With DFT (r2SCAN), we obtain for an O atom (bonded to 1 In and 2 Ga; 2.65 Å from the defect) at an O vacancy holding one H (charge +1; as H on metal; the missing O was bonded to 2 Ga and 1 Zn; nearest metals Ga at 1.7 Å, Ga at 1.9 Å, Zn at 2.3 Å, Ga at 3.6 Å and In at 3.8 Å) in low-density amorphous structure of InGaZnO4 at 4.75 grams per cubic centimetre (remark: not checked against measurements; a learned potential made the glass; without the cell's charged background, about 0.2 eV higher per unit of positive charge; with the core hole its sign may differ) an initial-state O 1s core-level binding energy shift relative to the O average in the defect-free film of -0.22 eV and an O 1s BE shift (initial state only, same atom, defective minus pristine) of 0.31 eV.
With DFT (r2SCAN), we obtain for an O atom (bonded to 2 In and 2 Ga; 3.94 Å from the defect) at interstitial H (charge -1; as H on metal; nearest metals Ga at 1.6 Å, Ga at 2.4 Å, In at 2.4 Å, Zn at 2.5 Å and Zn at 3.2 Å) in amorphous In-Ga-Zn-O (In:Ga:Zn = 1:1:2) (remark: not checked against measurements; a learned potential made the glass; usually not the lowest form at this charge; without the cell's charged background, about 0.2 eV higher per unit of positive charge; with the core hole its sign may differ) an initial-state O 1s core-level binding energy shift relative to the O average in the defect-free film of 0.44 eV and an O 1s BE shift (initial state only, same atom, defective minus pristine) of -0.09 eV.